Al2Ti3Hf2C3 in R3m
functional: r2SCAN
density of electronic states g(E) within roughly 0.4 eV on either side of the Fermi level: 0.308 states/eV per atom

MnFe6Pt2Ni in P4mm, Cr substituting for Fe (next to 8 Fe and 4 Ni), 16.7% Cr
functional: r2SCAN
remark: doubtful
density of electronic states g(E) within roughly 0.4 eV on either side of the Fermi level: 0.814 states/eV per atom
spin polarization P close to the Fermi level: -11.09 %
net magnetic moment of the simulation cell (spin only): 16.04 μ_B
largest single-site spin moment (m_max): 3.056 μ_B

Zr5Te6 in P-3m1
functional: OFR2
density of electronic states g(E) within roughly 0.4 eV on either side of the Fermi level: 0.605 states/eV per atom

W3GeSi5 in Fmm2
functional: rMS-RPBEl
density of electronic states g(E) within roughly 0.4 eV on either side of the Fermi level: 0.134 states/eV per atom

TiPd3La2Ge4 in P-4m2, neutral antisite palladium on the germanium sublattice (site 1 of 3), supercell of 30 atoms
functional: PBEsol
density of electronic states g(E) within roughly 0.4 eV on either side of the Fermi level: 0.554 states/eV per atom

ZnCo2Zr3 in P4/mmm, neutral nitrogen in an interstitial position, supercell of 24 atoms
functional: r2SCAN
density of electronic states g(E) within roughly 0.4 eV on either side of the Fermi level: 0.830 states/eV per atom

Mo3Si4 in I4/mmm
functional: rMS-RPBEl
density of electronic states g(E) within roughly 0.4 eV on either side of the Fermi level: 0.251 states/eV per atom

SnGe3 in R3m, neutral antisite tin on the germanium sublattice (site 6 of 6), supercell of 32 atoms
functional: PBEsol
density of electronic states g(E) within roughly 0.4 eV on either side of the Fermi level: 0.098 states/eV per atom

Ca3MgPd8 in P1
functional: MS0
density of electronic states g(E) within roughly 0.4 eV on either side of the Fermi level: 0.535 states/eV per atom

Sb8Te3 in C2/m, iodine on the tellurium site (6-fold site), 1 in every 9 substituted
functional: HSE06+D3(BJ)
density of electronic states g(E) within roughly 0.4 eV on either side of the Fermi level: 0.287 states/eV per atom

Mo3TiSe5Te3 in P1, neutral molybdenum monovacancy (site 1 of 3), supercell of 24 atoms
functional: HSE06
density of electronic states g(E) within roughly 0.4 eV on either side of the Fermi level: 0.465 states/eV per atom

CuCoLa2C in P4/mmm
functional: HSE06
density of electronic states g(E) within roughly 0.4 eV on either side of the Fermi level: 0.423 states/eV per atom